Computed values

Crystal; Space group; System; Method; Remark; Result
δ-MoN; P63mc; +3% uniaxial strain along [0001]; DFT (PBEsol); -; "density of states within about 0.4 eV of the Fermi level 0.445 states/eV per atom; energy relative to the unstrained cell 17.28 meV/atom; uniaxial stress, positive in tension 18.28 GPa"
niobium sulfide (NbS2); -; nanosheet; revPBE; -; density of states within about 0.4 eV of the Fermi level 0.516 states/eV per atom
NaSb3O9; P6/mmm; -1% biaxial strain in the (0001) plane; DFT (PBE); doubtful; density of states within about 0.4 eV of the Fermi level 0.513 states/eV per atom
Ta-Nb-Mo-Co compound TaNbMo2Co8; P3m1; +2% [1-100] uniaxial strain, lateral dimensions fixed; DFT (PBEsol); -; "density of states within about 0.4 eV of the Fermi level 1.490 states/eV per atom; spin polarisation near the Fermi level -7.06 %; largest spin moment on one atom 0.712 μB; energy relative to the unstrained cell 6.833 meV/atom; uniaxial stress, positive in tension 8.351 GPa"
Ti-Nb-Mo-Al compound Ti2NbMoAl12; P4/mmm; -; DFT (PBEsol); -; density of states within about 0.4 eV of the Fermi level 0.343 states/eV per atom
niobium titanium oxide (Nb3TiO8); P2/m; uniaxial strain ε = +0.75% along [001]; DFT (LDA); -; density of states within about 0.4 eV of the Fermi level 0.459 states/eV per atom
GePd6Si2; P-62c; -; DFT (PBEsol); -; "density of states within about 0.4 eV of the Fermi level 0.210 states/eV per atom; energy relative to the P-6 order 5.159 meV/atom"
tantalum tungsten nitride (TaWN2); Cm; -; r²SCAN+rVV10; -; density of states within about 0.4 eV of the Fermi level 0.382 states/eV per atom
HfZrVN3; P-3m1; P-3m1 order with 33% unlike pairs; MS2; -; density of states within about 0.4 eV of the Fermi level 0.525 states/eV per atom
β-Cu2O7P2; C2/m; in the Mn2P2O7 lattice; DFT (r2SCAN); -; "density of states within about 0.4 eV of the Fermi level 0.179 states/eV per atom; spin polarisation near the Fermi level -95.42 %; largest spin moment on one atom 0.726 μB"
Na2Hf3Cl8; R-3m; on the lattice of Na2Ti3Cl8; DFT (LDA); -; density of states within about 0.4 eV of the Fermi level 0.466 states/eV per atom
ruthenium cobalt nickel silicide (Ru2CoNiSi8); R-3m; -; DFT (PBEsol); -; density of states within about 0.4 eV of the Fermi level 0.384 states/eV per atom
titanium tantalum niobium oxide (TiTa2NbO8); Cmm2; -; DFT (PBE); -; density of states within about 0.4 eV of the Fermi level 0.435 states/eV per atom
zirconium phosphide (ZrP2); Pnma; +3% [010] uniaxial strain, lateral dimensions fixed; RPBE; -; density of states within about 0.4 eV of the Fermi level 0.173 states/eV per atom
TiRu3O8; P2/m; -3% biaxial strain in the (001) plane; r²SCAN+D3(BJ); -; density of states within about 0.4 eV of the Fermi level 0.607 states/eV per atom
zirconium tantalum carbide (ZrTa5C6); P-3m1; -; DFT (PBE); -; density of states within about 0.4 eV of the Fermi level 0.303 states/eV per atom